First-principles data

Y<sub>2</sub>GeCl<sub>2</sub>, Cl-site S (SCl) in a sheet, 1 in every 14 substituted | HSE06 | energy of substitution: 0.92 eV
orthorhombic SiS<sub>2</sub> (silicon disulfide) (No. 33), (100) surface, 11.7 Å thick film | GW (G0W0 from r²SCAN) | calculated energy band gap: 3.31 eV
(100) perovskite sodium iron trifluoride surface, 8.5 Å thick film | r2SCAN | calculated energy band gap: 1.05 eV
triclinic CuTe<sub>2</sub>Se<sub>2</sub> (No. 2) | r2SCAN | density of states within about 0.4 eV of the Fermi energy: 0.440 states/eV per atom
tetragonal InAu<sub>6</sub> (No. 123), In-site Ga (GaIn), 1 in every 4 substituted | WC (remark: doubtful: it includes the strain energy of another functional's geometry) | energy of substitution: 0.09 eV
Co2NiCuAl4 (Amm2), neutral Cu vacancy, 32-atom cell | r2SCAN | mean radial shift ⟨Δr⟩ of the defect's first neighbours (negative if inward): -0.035 Å | largest host-atom relaxation distance: 0.122 Å
Yb2CdS4 (I41/amd), Bi substituting for Cd, 1 in 4 | r2SCAN (remark: doubtful) | density of states within about 0.4 eV of the Fermi energy: 3.327 states/eV per atom
ScPd3Au3 (R-3) | PET-MAD-S 1.6 (machine-learned potential) (remark: without LO-TO splitting) | highest-frequency Γ mode without LO–TO splitting: 205 cm⁻¹
orthorhombic MoWS<sub>2</sub>Se<sub>2</sub> (No. 26), free-standing 2D crystal, thickness of 2 layers | rev-vdW-DF2 | electron effective mass m*: 0.65 m_0
(0001) hexagonal SnPt<sub>3</sub> surface (No. 194), 9.2 Å thick film | MS-PBEl | density of states within about 0.2 eV of the Fermi energy: 0.743 states/eV per atom
ordered PbSe0.125S0.125Te0.75 (P-1) | MACE-MPA-0 (machine-learned potential) | Hill shear modulus: 21.07 GPa | Young's modulus E in the Hill approximation: 53.69 GPa | highest Γ-point phonon frequency of the simulation cell: 147.6 cm⁻¹ | ΔE<sub>mix</sub> vs. C2/m Pb<sub>4</sub>STe<sub>3</sub> and C2/m Pb<sub>4</sub>SeTe<sub>3</sub>: 0.266 meV/atom | Poisson's ratio from the Hill-averaged bulk and shear moduli: 0.274 | longitudinal wave velocity of the polycrystalline aggregate: 2.943 km/s
triclinic Cd<sub>3</sub>MgS<sub>3</sub>Se (No. 1), Cd-site Bi (BiCd) (next to 3 S and 1 Se), 1 in every 12 substituted | r2SCAN | total spin magnetic moment of the cell: 1 μ_B | maximum site-projected spin moment: 0.306 μ_B
orthorhombic W<sub>3</sub>NbC<sub>4</sub> (No. 42) | RPA@r²SCAN | ΔH<sub>f</sub>: -0.21 eV atom⁻¹
(11-20) hexagonal CuNiMo surface (No. 187), 10.2 Å thick film | r2SCAN | surface energy per unit area: 2.69 J/m2
orthorhombic Ni<sub>4</sub>LaSi (No. 65), La-site Hf (HfLa), 1 in every 6 substituted | PET-OMAD-S (machine-learned potential) | energy of substitution: -0.48 eV
AlGaSc, slab model of the (001) surface, thickness: approx. 8 Å, indexing: ordered cell, substitution: Cd for outermost Ga | HSE06 | E<sub>vac</sub> − E<sub>F</sub>: 3.65 eV